DFT results

Hg3Te2Br2 [No. 199] by r²SCAN+rVV10 -> electron density of states mass 1.2 m_e, effective density of conduction states at 300 K 3.2e+19 per cm³, distance to the next conduction band 0.00 eV, hole mass 1.7 m_e, hole density of states mass 7.3 m_e, effective density of valence states at 300 K 5e+20 per cm³
AuCuPdTi [No. 119] by r2SCAN meta-GGA (remark: metallic, and in good metals electrons carry most of the heat) -> bulk over shear modulus 3.54, longitudinal sound speed 4.50 km/s, transverse sound speed 2.04 km/s, mean sound speed 2.30 km/s, Debye temperature 279 K, minimum lattice thermal conductivity 0.79 W/(m K)